subsurface interstitial B under the Al-terminated NiAl(100) surface, 1.5 B atoms/nm², most stable site 2.15 to 4.3 Å deep by rev-vdW-DF2 (remark: run without spin, though it may be magnetic) => signed vertical distance of B above the clean slab's top atoms -3.51 Å, distance from the boron atom to its nearest nickel neighbor 1.91 Å, distance from the boron atom to its nearest aluminum neighbor 2.09 Å, net Bader charge of B -1.11 e